Computed values

## orthorhombic MnPdSi (Pnma, #62)
r²SCAN + spin-orbit coupling results
magneto-crystalline anisotropy energy density K_MCA: 0.22 MJ/m³
magnetic anisotropy energy (MAE): 0.058 meV per magnetic atom
magnetocrystalline anisotropy field μ₀H_A: 0.62 T
magnetic hardness parameter √(K/(μ₀M_s²)): 0.59
theoretical (BH)_max: 159 kJ/m³
spin magnetisation: 0.89 T

## triclinic CuGaBrCl3 (P1, #1)
r²SCAN+rVV10 results
band center ε_4p − E_VBM of occupied Br states: -3.31 eV
occupation n_3p per Cl atom: 5.4
band center ε_3p − E_VBM of occupied Cl states: -3.96 eV

## rhombohedral Mg2Ir3Ga2 (R-3m, #166)
r2SCAN results
worst-axis ρ0λ: 18.8 ×10⁻¹⁶ Ω m²

## rhombohedral NaTlBa2Br6 (R3, #146)
r²SCAN+rVV10 results
electron effective mass in the ab plane: 1.0 m_e
electron effective mass me* along the c direction: 3.9 m_e

## trigonal Cs2TbDyS4 (P-3m1, #164)
r²SCAN+rVV10 results
mean atomic volume: 28.6 Å^3/atom

## cubic CrZn6 (Fm-3m, #225)
r2SCAN results
remark: metallic, and in good metals electrons carry most of the heat
B/G ratio: 1.69
longitudinal sound velocity: 4.65 km s⁻¹
transverse sound velocity: 2.68 km s⁻¹
average sound velocity: 2.97 km s⁻¹
θD: 357 K
theoretical minimum κL: 0.90 W/(m·K)

## hexagonal Ac(OH)3 (P63/m, #176)
r2SCAN results
average net Bader charge per Ac atom: 2.38 e
average net Bader charge per O atom: -1.33 e
average net Bader charge per H atom: 0.54 e

## La8GaSb5 (I-4)
r²SCAN+rVV10 results
N(EF) including spin-orbit coupling: 1.06 per eV per atom